DFT results

r2SCAN gives orthorhombic GaNb3O9 [Pmma] an E_f of -2.6 eV/atom.